First-principles data

BiAu2Cs4Sb (Amm2, orthorhombic) / r²SCAN+rVV10 / heat of formation -0.58 eV atom⁻¹
thiospinel FeCo2S4 / r²SCAN / heat of formation -0.53 eV atom⁻¹
C16H9MnO6 (P-1, triclinic) / r²SCAN+rVV10 / heat of formation -0.34 eV atom⁻¹
Al3Zn8Ba3 (Immm, orthorhombic) / r²SCAN / heat of formation -0.20 eV atom⁻¹
PbCu2SiS4 (P3221) / r²SCAN / heat of formation -0.58 eV atom⁻¹
C2H6O2N4 (P2_1/c, monoclinic) / r²SCAN+rVV10 / heat of formation -0.35 eV atom⁻¹
Ti2Pd3Au (P4mm) / r²SCAN / heat of formation -0.65 eV atom⁻¹
Co6UGe6 (P6/mmm, hexagonal) / r²SCAN / heat of formation -0.10 eV atom⁻¹
Hg2CsF5 (Immm, orthorhombic) / r²SCAN / heat of formation -1.96 eV atom⁻¹
Al2Au7Ag2 (Imm2, orthorhombic) / r²SCAN / heat of formation -0.17 eV atom⁻¹
NiLiRb2Cl6 (P-3m1, trigonal) / r²SCAN+U+rVV10 / heat of formation -1.62 eV atom⁻¹
VMnCa2O6 (P-1, triclinic) / r²SCAN+U / heat of formation -2.75 eV atom⁻¹